[r2SCAN] beta-silicon nitride, point defect S_i, in the lowest-lying minimum on its diffusion path (remark: not checked against measurements): lowest principal value of the elastic dipole (positive if it expands the crystal) (charge 0) = 5.9 eV, middle principal value of the elastic dipole (positive if it expands the crystal) (charge 0) = 7.1 eV, highest principal value of the elastic dipole (positive if it expands the crystal) (charge 0) = 9.6 eV
[r2SCAN+rVV10//rev-vdW-DF2] reaction Rh(Me-amd)* → Rh* + Me-amd* on Si-terminated MnP-type RhSi(011) (axes b < a < c), Me-amd: N,N'-dimethylacetamidinate (remark: this method puts whole depositions too far uphill): reaction energy (each species adsorbed separately) = 0.35 eV